compound  space group  case  functional  remark  result
reaction Ni(iPr-amd)2* → Ni(iPr-amd)* + iPr-amd* on Al/Ni-terminated NiAl(110) precovered with 8.5 H per nm²  -  1.64 nm² cell, iPr-amd: N,N'-diisopropylacetamidinate  optB88-vdW//rev-vdW-DF2  the same calculation in rev-vdW-DF2 missed its lab check on clean surfaces' barriers; the barrier may be far too high, as the path may not begin at the reactant's lowest pose; the surface itself rearranges; any barrier to entering the layer is left out; DFT didn't follow the whole path  apparent activation energy relative to the gas-phase reactant -1.41 eV
Cl_i defect in amorphous In-Ga-Zn oxide, cation ratio In:Ga:Zn = 3:2:1  -  where at charge -1 it settles as chloride, Cl forming 2.60 Å and 2.69 Å bonds to In, Fermi level at the bottom of the conduction band, ½Cl2 as the reference state  r2SCAN  a learned potential made the glass; not checked against measurements; one site in one model; includes a lasting rearrangement of the glass  charged-state formation energy (q = -1) -1.08 eV
wurtzite GaN  P63mc, No. 186  nearest-neighbor As_N–Zn_Ga pair, charge 0, spin 1/2, about Cs symmetry, nucleus: Ga with 3 N at 1.92 to 1.94 Å and 1 As at 2.28 Å, 2.28 Å from the atom with the most spin, mean of 2 alike  HSE06  -  CQ(⁶⁹Ga) 12.4 MHz; quadrupole asymmetry parameter 0.62; net spin within the atom's Voronoi cell 0.013 electrons; s-orbital spin population in the atom's PAW sphere -0.002 electrons; p-orbital spin population in the atom's PAW sphere 0.002 electrons; integrated d spin density inside the atomic PAW sphere 0.006 electrons
F adsorbed on clean W(100), coverage 10.0 nm⁻²  -  removal of one surface atom as WF4(g), periodic surface cell, 0.80 nm² in area  RPBE//r2SCAN+rVV10  not checked against measurements; an upper bound; r2SCAN+rVV10's magnetism here may be an artefact  removal energy of the most easily removed site found, with surface species providing any ligands 6.13 eV
gaseous MnCp(CO)(NCMe)⁺  -  sextet, cation of: (acetonitrile)(carbonyl)(cyclopentadienyl)manganese  ωB97X-D3(BJ)  a ground state's spin is unsure  minimum Mn–C distance between central atom and ligand 2.306 Å; longest Mn(center)–C(ligand) distance 2.434 Å; R_Mn–N 2.099 Å; ∠(C–Mn–Cp_cent) 117 degrees; θ_C-Mn-N 95 degrees; Cnt–Mn–N angle (Cnt = cyclopentadienyl centroid) 149 degrees
regular Si-Si bond with added F near the interface of SiO2 on Si0.75Ge0.25(001) strained to Si  -  1.5 Å from interface 1 on the Si0.75Ge0.25 side  r2SCAN  one site in one model; one charge is only metastable; the passivant doesn't stay bonded at the defect; the defect moves or rebonds away from this site; its depth differs with its charge; the same calculation in HSE06 missed its lab check  Fermi level position above the Si0.75Ge0.25 VBM where the stable charge state changes between +1 and 0 -0.21 eV
GeS2 in non-crystalline form  -  reaction S-S + H2O → S-OH + H-S of one molecule with one S-S bond, chosen typical bond 2.02 Å, attacked S 1×S + 1×Ge, leaving S 1×S + 1×Ge at 105° to the bond  rev-vdW-DF2 on r2SCAN+rVV10 geometries  the same calculation in r2SCAN+rVV10 missed its lab check on reaction energies; a learned potential made the glass  reaction energy relative to the gas-phase molecule and the pristine glass (negative = exothermic) 0.64 eV
WF6 on AlN(0001) carrying F at a 3:4 ratio to the top Al atoms  -  1.00 intact molecules per nm²  ωB97M-V//r2SCAN+rVV10  not checked against measurements; the slab has an unscreened polarization field; a bond of the surface opens  E_ads (negative for stable adsorption) -2.11 eV
am-In2O3  -  O atom (bonded to 4 In; 2.66 Å from the defect) at an O vacancy (charge 0; the missing O was bonded to 4 In; nearest metals In at 1.8 Å, In at 1.9 Å, In at 2.2 Å, In at 2.9 Å and In at 3.5 Å)  LAK on r2SCAN geometries  such values missed their lab check; a learned potential made the glass; it may ionize in a larger cell; the sign means little, as η is near 1  C_Q(¹⁷O) 2.19 MHz
Te-doped GaAlAs2 (P-4m2, 1.4×10²¹ cm⁻³, 6.25% of As sites substituted)  -  ordered alloy, periodically repeated neutral dopants, lattice constants fixed at the undoped r2SCAN values, no SOC  LAK on r2SCAN geometries  not checked against measurements  zone-folding-corrected Fermi velocity ratio vF(doped)/vF(undoped band) 0.99; unfolded spectral weight at the Fermi level 98 %; Te character of the band at the Fermi surface 4.4 %; band weight on replaced host atom (undoped, at FS) 2.5 %
α-cristobalite SiO2(101) slab bearing 4.9 single silanols (≡Si-OH) per square nanometer of surface  -  band of the O-H stretch of weakly hydrogen-bonded OH bonded to Si (the higher in wavenumber of 2 such; 2 modes per cell) at the reacting site before the step O-H* + GaMe3 → O-GaMe2* + CH4, computational cell 1.6 nm² in area  rev-vdW-DF2  such values missed their lab check in r2SCAN+rVV10  intensity-weighted centroid of the harmonic frequencies 3622 cm⁻¹
second intermediate in the aqueous cleavage of the Si-N bond of Si(NH2)(OH)2-NHSiH3 (a cluster model of silicon nitride) by F⁻ with NH4⁺  -  3 further explicit waters, etchant at 1 mol/L, its parts already together, associative path; at this point: adduct  B3LYP-D4/C-PCM  -  internuclear distance of the scissile Si–N bond to the leaving group 2.005 Å; length of the new Si-F bond 1.712 Å; angle between the newly bound group and the leaving group at the reaction center 178 degrees
gas-phase ion-pair formation e⁻ + W(CO)4(thf) → W(CO)3(thf)⁻ + CO⁺ + e⁻  -  thf: tetrahydrofuran  ωB97M-V//ωB97X-D3(BJ)  not checked against measurements  thermochemical threshold Eth(0 K) 15.23 eV
the reaction cyclo[C(CH3)(SiCl)CHCHCHCH]* → (MeCp)* + SiCl* on Si-terminated ZrSi2(021) (axes c < a < b)  -  -  RPBE//rev-vdW-DF2  not checked against measurements  surface reaction energy ΔE, each adsorbate in its own cell -0.99 eV
osbornite (TiN)  -  Be_Ti center  PBEsol  not checked against measurements  formation energy relative to the unstrained crystal at -1.5% hydrostatic volume strain -95 meV; formation energy relative to the unstrained crystal at +1.5% hydrostatic volume strain 80 meV; strain-induced change in formation energy, (001) biaxial strain of -2% -271 meV; strain-induced change in formation energy, (001) biaxial strain of +2% 118 meV; change in defect formation energy at -1% strain under uniaxial stress along [100] -48 meV; change in defect formation energy at +1% strain under uniaxial stress along [100] 31 meV
diffusion of the pair of substitutional Si and a vacancy on Ta sites along the (11-21) twin boundary in WC-type TaN  -  -  RPBE  not checked against measurements; not relaxed in its magnetic state  point-defect segregation energy from bulk TaN (negative if exothermic) -2.62 eV
elementary step CHCCHCHCHC* → CHCHCHC* + CHC* over (Ni,Si)-terminated NiSi(010) indexed with b < a < c  -  -  r2SCAN+rVV10//rev-vdW-DF2  the same calculation in rev-vdW-DF2 missed its lab check; the surface itself rearranges; a much lower path may exist  forward activation barrier from the adsorbed reactant 2.20 eV
amorphous multicomponent oxide with In, Ga and Zn cations in a mole ratio of 2:1:2  -  In atom (bonded to 5 O; 2.71 Å from the defect) at interstitial H (charge +1; as a hydroxyl; nearest metals In at 2.6 Å, In at 2.7 Å, Ga at 2.7 Å, In at 2.8 Å and In at 3.0 Å)  LAK on r2SCAN geometries  such values missed their lab check, which had only other elements; a learned potential made the glass; the sign means little, as η is near 1  C_Q(¹¹⁵In) 161 MHz
reaction of HF with the aluminum silicate model compound Al(OH)2(H2O)-OSi(OH)3 to break the Al–O bond under aqueous conditions  -  3 added explicit waters, c(etchant) = 1 mol/L, via initial addition of the new group to the metal  ωB97M-V/SMD//B3LYP-D4  this method missed its lab check; includes the metal's uptake of water; the metal may hold too few waters; forms with a further bridge, which can be much lower, were left out  G(product complex) − G(separated reactants) at 25 °C -34.1 kJ mol⁻¹
ferroelectric orthorhombic HfO2  -  N_O center, 3-fold Hf-coordinated O site, mean distance 2.10 Å, total magnetic moment 1 μB for q = +2 and 0 μB for q = +1, metastable configuration for q = +2  DD-r2SCAN  such values missed their lab check  emission linewidth at 0 K for electron capture by the +2 charge state 0.57 eV
reaction AlCl2* + CuCl* → AlCl3* + Cu* on Al/Cu-terminated θ-CuAl2(101)  -  -  harmonic transition-state theory on RPBE//rev-vdW-DF2  only an estimate, as no saddle converged  lg(kf/s⁻¹) at 200 °C, site-normalised, unit coverages 6.8; lg(kf/s⁻¹) at 300 °C, site-normalised, unit coverages 7.8; lg(kf/s⁻¹) at 400 °C, site-normalised, unit coverages 8.5; common logarithm of the rate constant of the back reaction in s⁻¹ per site, at 300 °C and unit coverages 6.3
O_i defect in amorphous In-Ga oxide, cation ratio In:Ga = 1:2  -  where the defect of charge 0 is a peroxide species, first O coordinated to Ga at 1.95 Å and In at 2.18 Å, second to In at 2.14 and 2.15 Å  HSE06 (relaxed in HSE06)  a learned potential made the glass; not checked against measurements, and a related check on crystals missed; one site in one model; includes a lasting rearrangement of the glass  (-2/-1) charge transition level below the CBM 1.81 eV; (-2/0) charge transition level above the VBM 2.02 eV; (-2/-1) charge transition level above the VBM 1.28 eV
amorphous ternary oxide containing indium and zinc in a mole ratio of 1 to 2  -  O atom (bonded to 2 In and 2 Zn; 3.56 Å from the defect) at an O vacancy (charge 0; the missing O was bonded to 1 In and 3 Zn; nearest metals Zn at 1.5 Å, Zn at 1.7 Å, Zn at 1.8 Å, In at 2.8 Å and In at 2.9 Å)  r2SCAN  not checked against measurements; a learned potential made the glass; with the core hole its sign may differ  O 1s XPS binding energy shift (initial-state approximation) referenced to the mean of all O sites in the defect-free film 0.02 eV; O 1s BE shift (initial state only, same atom, defective minus pristine) -0.16 eV
attack of the HO2⁻ anion on the Si-N bond of the silicon nitride model cluster Si(NH2)(OH)2-NH2 in aqueous solution, cleaving it with the O-O bond of the anion preserved  -  3 additional explicit water molecules, 1 M etchant, associative mechanism  ωB97M-V/C-PCM//B3LYP-D4  this method missed its lab check; the change with temperature is unreliable; ωB97M-V's Si-N barriers are far below those from measured etch rates  log10 of the Eyring rate constant per bond (s⁻¹) at 80 °C and 1 M etchant 6.6